Nb3N2 (R-3c), neutral H interstitial, 40-atom cell; DFT-r2SCAN; largest displacement of a host atom: 0.032 Å
Hf₃Co (Cmcm), V_{Hf} (q = 0) defect (15-fold site), 24-atom cell; DFT-r2SCAN; largest displacement of a host atom: 0.099 Å
TiSi3TaC5 (P3m1), neutral Li interstitial, 40-atom cell; DFT-r2SCAN; largest displacement of a host atom: 0.094 Å
BaAgI₃ (C2/m), V_{I} (q = 0) defect (next to 2 Ag), 30-atom cell; DFT-PBEsol; largest displacement of a host atom: 1.628 Å
Sr₃In₇Ga₄ (P1̄), Sr_{In} (q = 0) defect (5-fold site), 28-atom cell; DFT-r2SCAN (remark: doubtful: a reported test of magnetic order or of stability may not show what is said of it); largest displacement of a host atom: 2.074 Å
Mg₆InGa₅ (C2/m), Gaᵢ (q = 0) defect, 24-atom cell; DFT-r2SCAN; largest displacement of a host atom: 1.248 Å
Sr₃Au₄Al₂ (C2/m), Srᵢ (q = 0) defect, 27-atom cell; DFT-r2SCAN; largest displacement of a host atom: 1.523 Å
In2Ga2PSb3 (R-3m), neutral In interstitial, 32-atom cell; DFT-r2SCAN; largest displacement of a host atom: 3.375 Å